DFT results

p(2×2) asymmetric-dimer reconstruction of clean Si(100), Cl atom (bonded to Si of the surface) of reacted SiH3Cl (split into SiH3 (on Si) and Cl (on Si)), coverage 0.85 per nm² / r²SCAN+rVV10 (remark: other products may be lower) / bond length Cl-Si (to the surface) 2.08 Å / height above the adsorbate-free surface's top heavy atom 1.6 Å